Computed values

Al2SSe2 [I41md] by GGA-PBEsol -> hole mass (harmonic mean over directions) 0.479 m_e, shear modulus (Hill average) 12.66 GPa, Young's modulus (Hill average) 32.96 GPa, elastic constant C11 74.25 GPa, elastic constant C12 13.10 GPa
CaNb2O6Sr [P4/mmm] by GGA-PBEsol -> density of states within about 0.2 eV of the Fermi level 0.246 states/eV per atom
CdPb3Se8Zn4 [P3m1], lattice parameters set to CdHg3Zn4Se8 values by CAM-B3LYP+SOC -> calculated band gap 3.1 eV
HfNbSe2Te2 [C2/m] by rev-vdW-DF2 -> mean distance from the Nb site to its 6 nearest neighbours 2.754 Å
Al6STe2 [C2/m] by PET-OMat-S (machine-learned potential) -> formation energy 0.0 eV per atom
O4PtSr2 [Cmmm] by MACE-MPA-0 (machine-learned potential) (remark: without LO-TO splitting) -> highest zone-center phonon frequency 495 cm⁻¹
CaAl2Sb [P4/mmm] by r2SCAN+SOC (remark: doubtful) -> mean Fermi velocity 7.511 10⁵ m/s
Y3P2 [R-3m] by r²SCAN -> density of states within about 0.2 eV of the Fermi level 0.700 states/eV per atom
Mg2S2SnTe [I4/mmm] by r²SCAN -> density 4.211 g/cm³, mean distance to the nearest neighbour 2.591 Å, lattice constant a 4.149 Å, lattice constant c 16.45 Å, mean distance from the Mg site to its 6 nearest neighbours 2.852 Å
InLa4Zn2 [R-3m] by LDA -> density of states within about 0.2 eV of the Fermi level 1.025 states/eV per atom
CaSe4Sr [P4/nbm] by r²SCAN -> formation energy -1.5 eV per atom
BaLaS5Ti2 [P4/mmm] by WC (remark: doubtful: it includes the strain energy of another functional's geometry) -> formation energy -1.9 eV per atom